DFT results

Formula  Symmetry  System  Method  Remark  Result
Hf2N2Se  P6_3/mmc, hexagonal  +1.6% (0001) biaxial strain  DD-PBE0  -  calculated minimum direct band gap 2.398 eV
C5H4Br2OS2  C2/c, monoclinic  under 1 GPa pressure  HSE06+D3(BJ)  -  calculated minimum direct band gap 3.535 eV; directional harmonic mean hole mass ⟨1/m_h*⟩⁻¹ 0.961 mₑ
MnPtGe  P6_3/mmc, hexagonal  -  WC  -  DOS near E_F (about ±0.2 eV) 0.598 states/eV per atom; spin polarization near the Fermi level -23.46 %; largest local magnetic moment (spin contribution) 3.303 Bohr magnetons
RuCo3Ag  R3m, rhombohedral  -  r²SCAN  -  DOS near E_F (about ±0.2 eV) 0.823 states/eV per atom; spin polarization near the Fermi level -34.95 %; largest local magnetic moment (spin contribution) 1.961 Bohr magnetons
Mg2HfPO6  R3, rhombohedral  -  GGA-PBEsol  -  average volume per atom 11.0 Å3/atom
Ta4MgC2As  P-6m2, hexagonal  -  RPA@r2SCAN  -  formation energy per atom -0.51 eV atom⁻¹
PtAg7  Fm-3m, cubic  -  r²SCAN  -  unit-cell parameter a 8.151 Å; theoretical density 11.65 g/cm^3; average distance from each atom to its closest neighbor 2.882 Å
ordered In0.8Ga0.2P  I-4, tetragonal  -  LDA  -  formation energy per atom -0.26 eV atom⁻¹
SrScS2  Imma, orthorhombic  C2/m ordered phase  GGA-PBEsol  -  isotropic aggregate V_P 6.029 km s⁻¹; transverse wave speed c_T in a polycrystalline solid 3.537 km s⁻¹; θ_D from the mean sound velocity 421.4 K
Os4Al  I4/m, tetragonal  constrained to the Fe4Al lattice  r2SCAN-L  -  calculated bandgap 0.00 eV
HfSn4S4Se6  P3m1, trigonal  +1% (0001) biaxial strain  GW (G0W0@PBE)  -  energy at which optical absorption first reaches 10 per micrometre 2.359 eV; reflectance at 589 nm 30.35 %; RI at 589 nm 3.439; k (589 nm) 0.213; RI at 193 nm 2.474; k (193 nm) 2.360
tetragonal LaVO4  I4_1/amd, tetragonal  -  MACE-MPA-0 (machine-learned potential)  -  shear modulus (VRH average) 33.88 GPa; Young's modulus (Voigt–Reuss–Hill average) 91.95 GPa; second-order elastic constant C11 175.9 GPa; second-order elastic constant C12 36.81 GPa; second-order elastic constant C13 78.24 GPa; second-order elastic constant C33 264.1 GPa
VCdBr4  C2/m  spins up-up-down  GAM  -  largest local magnetic moment (spin contribution) 2.737 Bohr magnetons; relative energy (FM start = 0) 8.516 meV per V atom
C2H6Cd  P2_1/c, monoclinic  -  sX-LDA  -  calculated bandgap 4.04 eV
ScAgSe2  P-3m1  +2.25% biaxial strain in the (10-10) plane  HSE06  -  calculated minimum direct band gap 2.325 eV; directional harmonic mean hole mass ⟨1/m_h*⟩⁻¹ 0.289 mₑ; total energy per atom referenced to zero strain 6.180 meV atom⁻¹; avg. in-plane stress (+ = tension) 1.732 GPa
HfGe  Pnma, orthorhombic  -  optB88-vdW  -  average volume per atom 18.8 Å3/atom
ScCuAl4Ge2  R-3m, rhombohedral  +3.6% [0001]/[11-20] shear strain  PET-MAD-S 1.6 (machine-learned potential)  -  total energy per atom referenced to zero strain 3.354 meV atom⁻¹; shear stress 1.676 GPa
VMn2Si  P4/mmm, tetragonal  -  CHGNet 0.3.0 (machine-learned potential)  doubtful: it relaxed to a cell whose proportions differ from the given one's by over 8%  average volume per atom 11.5 Å3/atom
La3Ir7Pd2  R-3m, rhombohedral  -  optB88-vdW  -  calculated bandgap 0.00 eV
R-phase NiTi  P-3, trigonal  uniaxially strained by +0.5% along [0001]  r²SCAN  -  mean ε_trans -0.187 %
Hf2ZrSn2Se10  P-3m1  -  HSE06+D3(BJ)  -  calculated minimum direct band gap 1.723 eV
Mn3Al4  I4/mmm, tetragonal  -  r²SCAN  -  total magnetic moment per atom 1.32 μB per atom
BaZnGa2Cd  I-4m2, tetragonal  -  PET-MAD-S 1.6 (machine-learned potential)  -  formation energy per atom -0.40 eV atom⁻¹
BaNiO2  P3_121, trigonal  FM configuration  LDA+U  -  total magnetic moment per atom 0.50 μB per atom
RuPd2Si4  R-3m, rhombohedral  -  r²SCAN  -  theoretical density 6.542 g/cm^3; average distance from each atom to its closest neighbor 2.443 Å; unit-cell parameter a 3.704 Å; unit-cell edge length c 27.31 Å; average of the 8 shortest interatomic distances from the Pd site 2.558 Å
Na2Ba2UO2S4  P-1, triclinic  uniaxially strained by +2.4% along [001]  HSE06  doubtful  m_e* 3.65 mₑ
CoCu3Sn4  P-3m1, trigonal  -  HSE06  without LO-TO splitting  highest phonon wavenumber at q = 0 (without LO–TO splitting) 230 cm^-1
ScHfNO2  I2_12_12_1, orthorhombic  -  WC  doubtful: it includes the strain energy of another functional's geometry  formation energy per atom -2.78 eV atom⁻¹
Ga2NSb  P3m1, trigonal  under 5 GPa pressure  r²SCAN  -  frequency of the lowest Γ-point optical mode (negative values denote imaginary frequencies) 36.77 cm^-1
MnAl2SnO6  R3, rhombohedral  -  HISS  -  average volume per atom 9.8 Å3/atom
MnFe2Pd2Ni7  Pmm2, orthorhombic  +1.5% (001) biaxial strain  vdW-DF  -  DOS near E_F (about ±0.4 eV) 0.814 states/eV per atom; spin polarization near the Fermi level -46.61 %; largest local magnetic moment (spin contribution) 3.478 Bohr magnetons
Li2HgSnS2Te2  Ama2, orthorhombic  -  r²SCAN  -  average volume per atom 28.1 Å3/atom